Crystal & System & Theory & Remark & ¹⁷O C_Q [MHz] \\
\hline
amorphous InGaZnO4 (cooled at 3 K/ps) & O atom (bonded to 3 In; 3.92 Å from the defect) at an O vacancy holding one H (charge -1; as H on metal; the missing O was bonded to 2 In and 1 Ga; nearest metals Ga at 1.7 Å, In at 1.8 Å, In at 2.2 Å, Ga at 3.3 Å and Zn at 3.5 Å) & LAK on r2SCAN geometries & such values missed their lab check; a learned potential made the glass; it may ionize in a larger cell; metals trap two of the electrons, and in HSE06 such forms are almost never as stable as charge +1 & 3.76 \\